Formula, Symmetry, System, Method, Workfunction [eV]
LaRuFeP₂(100), I-4m2, slab thickness = 3.9 Å, PBEsol+SOC, 4.44
BaPtTe(11-20), P6₃/mmc, slab thickness = 9.2 Å, WC, 3.02